First-principles data

[r2SCAN+rVV10] PtSn2O6 [P4_2/mnm]: bulk modulus = 229 GPa